Simulation summary

With r2SCAN+rVV10, we obtain for neutral carbon in an interstitial position in SrNiCu2 (R3m) (32-atom supercell) a near-Fermi-level density of states (DOS, window half-width ≈ 0.4 eV) of 0.498 states/eV per atom.
With WC, we obtain for niobium at the rhodium position in CsCl-type RhIn (1 of 16 replaced) a near-Fermi-level density of states (DOS, window half-width ≈ 0.4 eV) of 0.521 states/eV per atom.
Calculations on ordered Sn0.5Ge0.25Si0.25O2 (P2/m) with QSGW yield a calculated band gap of 4.94 eV.
Calculations on Ca5Sn2Sb (I4/mcm) with r2SCAN yield a unit-cell edge length a of 8.147 Å and a c-axis length of 15.07 Å.
Calculations on a (110) slab of FeRhAl2 (P4/mmm) (8.2 Å thick film) with optB88-vdW yield a work function Φ of 4.51 eV.
Calculations on HfNAt (Pmmn) with sX-LDA yield a calculated smallest direct gap of 1.525 eV.
Calculations on GaB2P2Sb (P3m1) with HLE16 yield a conduction-band effective mass of 0.25 m_0.
Calculations on KClF2 (R-3m) with LDA (remark: doubtful) yield a reciprocal of the direction-averaged inverse hole effective mass of 3.359 m_0.
With WC, we obtain for PtAuMg2 (R-3m) a near-Fermi-level density of states (DOS, window half-width ≈ 0.4 eV) of 0.377 states/eV per atom.
With SevenNet-0 (machine-learned potential), we obtain for a (100) slab of ordered Ge2.5Si1.5C (Imm2) (5.4 Å thick film) (remark: doubtful: the cells may differ in a second way, such as a distortion that only some of them made, so their differences needn't come from the stated change) a surface energy per unit area of 0.72 J/m2.
With OFR2, we obtain for a (0001) slab of Sc6Sn2O (P-3m1) (20.4 Å thick film) (remark: doubtful: it includes the strain energy of another functional's geometry) a surface energy per unit area of 1.29 J/m2.
With PET-MAD-S 1.6 (machine-learned potential), we obtain for Ca2ScAl2Se6 (C2) a vt (polycrystal) of 2.894 km s⁻¹ and a Debye temperature (elastic) of 332.1 K.
Calculations on In6As5Sb (C2) with HISS yield a calculated widest gap in the density of states around EF of 0.554 eV and a calculated HOMO-LUMO gap of 0.554 eV.
Calculations on a (001) slab of Hf2CuSi4 (Cmcm) (3.6 Å thick film) with BEEF-vdW yield a work function Φ of 4.66 eV.
Calculations on a (010) slab of ordered Hf0.5Zr0.5O2 (Pc) (10.1 Å thick film) with PBE0@PBE yield a calculated smallest direct gap of 6.073 eV.
Calculations on chlorine at the tellurium position (site 2 of 3) in ordered Cd0.5Hg0.5Se0.5Te0.5 (P1) (1 of 9 replaced) with r2SCAN yield a unit-cell edge length a of 4.533 Å, a unit-cell parameter b of 8.937 Å, a c-axis length of 10.08 Å and a per-atom volume change ΔV/V0 of 0.329 %.
With PBEsol, we obtain for In2Sb4O8BrCl (I4/mmm) a V/N of 15.1 Å^3/atom.
With HSEsol, we obtain for IrSn (P-3m1) a near-Fermi-level density of states (DOS, window half-width ≈ 0.4 eV) of 0.277 states/eV per atom.
With r2SCAN, we obtain for a neutral arsenic-site vacancy (next to 2 Ga and 2 In) in In2Ga3AlAs6 (P2) (relative to the pure elements, supercell of 24 atoms) a ΔEf of 2.93 eV.
Calculations on a neutral calcium-site vacancy in CaPd3S4 (Pm-3n) (relative to the pure elements, supercell of 32 atoms) with LDA (remark: doubtful: it includes the strain energy of another functional's geometry) yield a ΔEf of 6.69 eV.
With PBEsol, we obtain for a (100) slab of USbTe (P4/nmm) (6.4 Å thick film) a ⟨dNN⟩ of 3.041 Å, an extent of the slab's atomic coordinates along the surface normal of 4.407 Å and a smallest interatomic separation of 2.963 Å.
With r2SCAN, we obtain for oxygen at the nitrogen position (next to 3 Hf, 2 N and 3 Ti) in HfZrTiN3 (P-6m2) (1 of 24 replaced) a substitution energy of -1.80 eV.
With PET-OMAD-S (machine-learned potential), we obtain for the (11-20) surface of YSc2Pd4Zn (R-3m) (9.1 Å film) a surface energy per unit area of 1.20 J/m2.
With PBEsol, we obtain for potassium at the lanthanum position (3-fold site) in La7Pt2Te2 (Imm2) (1 of 21 replaced) a near-Fermi-level density of states (DOS, window half-width ≈ 0.4 eV) of 1.082 states/eV per atom.
With PBEsol+DMFT, we obtain for NbNiSi (P4/nmm) a calculated band gap of 0.00 eV.
Calculations on silver at the copper position (site 1 of 3) in CoCu6 (R-3m) (16.7% Ag-doped) with rMS-RPBEl yield a near-Fermi-level density of states (DOS, window half-width ≈ 0.4 eV) of 0.412 states/eV per atom, a spin polarization near the Fermi level of -28.79 %, a net μ_spin per cell of 1.809 μ_B and a maximum local spin moment of 1.843 μ_B.
With r2SCAN, we obtain for Nb substituting for Sn in ZrSnSe4 (I-4) (1 in 5) a substitution energy of -0.52 eV.
Calculations on a neutral Ga vacancy (site 5 of 6) in InGa6As7 (Cm) (42-atom cell) with HSE06 (remark: doubtful: the moment doesn't fit the electron count, so bands are partly filled on this k-mesh) yield a calculated HOMO-LUMO gap of 0.000 eV, a net μ_spin per cell of 0.500 μ_B and a maximum local spin moment of 0.134 μ_B.
Calculations on a 2D form of disilicon tritelluride (Si2Te3) (P-31m) (number of layers: 1) with PET-OMat-S (machine-learned potential) (remark: doubtful: it includes the strain energy of another functional's geometry) yield a formation enthalpy of 0.01 eV per atom.
With LDA, we obtain for a neutral arsenic-site vacancy (site 1 of 3) in GaAl6P4As3 (R3m) (relative to the pure elements, supercell of 42 atoms) (remark: doubtful: it includes the strain energy of another functional's geometry) a ΔEf of 4.15 eV.
Calculations on a (010) slab of CdSnGe2O6 (C2/c) (10.0 Å thick film) with SevenNet-l3i5 (machine-learned potential) yield a surface energy per unit area of 0.30 J/m2.
With PBEsol, we obtain for germanium at the antimony position in ordered YAs0.75Sb0.25 (Cmmm) (1 of 4 replaced) a substitution energy of 0.86 eV.